Crystal & Case & Theory & Remark & Energy of the activated complex relative to the reactant in the gas phase [eV] \\
\hline
reaction Ru(CH2CHCHCH2)(PhEt)* → Ru(PhEt)* + CH2CHCHCH2* on Ru(0001) precovered with 7.5 NH per nm² & 1.59 nm² cell, PhEt: ethylbenzene & RPBE//rev-vdW-DF2 & a lower path may have been missed; only an estimate, as no saddle converged & 3.29 \\
HCOOH(ads) → COOH(ads) + H(ads) on Mo(110) at a PhEt precoverage of 1.7 nm⁻² & 1.75 nm² cell, PhEt: ethylbenzene & rev-vdW-DF2 & this method missed its lab check on clean surfaces' barriers; the barrier may be too high, as the path starts above the reactants' lowest state; the search may have missed a lower arrangement of the layer; any barrier to entering the layer is left out & -1.27 \\